Simulation summary

LAK with a full core hole on r2SCAN geometries gives an O atom (neighbours Zn at 1.92 Å (which has 4 O), Ga at 1.95 Å (5 O), In at 2.19 Å (5 O), In at 2.22 Å (6 O)) in amorphous In-Ga-Zn oxide (In:Ga:Zn = 1:2:1) (defect-free, quenched sample 3, 1 eV broadening, energy scale calibrated to ZnO's measured peak) (remark: not checked against measurements; a learned potential made the glass) an O K-edge XAS peak cross-section (1st of 2 peaks) of 1.01 Mb and a cross section at the 2nd of 2 maxima in the O K-edge NEXAFS of 0.85 Mb.
RPBE-D3//r2SCAN+rVV10 predicts that the ClF3/Si0.5Ge0.5(100) adsorption system, clean p(2×2) substrate with buckled dimers (coverage 0.82 per nm², reacted: split into Cl (on Ge) and 3 × F (on Si), 3 Cl-F bonds opened) (remark: the same calculation in r2SCAN+rVV10 missed its lab check; one random arrangement of the alloy) has an energy change on reactive adsorption of the gas-phase molecule (negative if exothermic) of -12.50 eV.